Computed values

InGaS2, freestanding sheet, +1% biaxial strain in its plane / HSEsol (remark: doubtful) / VBM depth below vacuum 6.78 eV
VPO3, sheet / r2SCAN (remark: doubtful) / VBM depth below vacuum 5.16 eV
WMoS4, freestanding sheet, -2% uniaxial strain along a shortest lattice vector / AM05 / VBM depth below vacuum 5.71 eV
PtTe2, freestanding sheet / r2SCAN / VBM depth below vacuum 4.92 eV
Sn2SSe, freestanding sheet / HSE06 / VBM depth below vacuum 4.48 eV
GeS, sheet / HSE06@PBE / VBM depth below vacuum 5.52 eV
CdHgBr4, freestanding sheet, +3.2% uniaxial strain in its plane, at right angles to a shortest lattice vector, other dimensions held / PBE+D3(BJ) / VBM depth below vacuum 7.08 eV
In2GaSe3, freestanding sheet, +1% uniaxial strain along a shortest lattice vector, other dimensions held / HSE06@PBE / VBM depth below vacuum 6.24 eV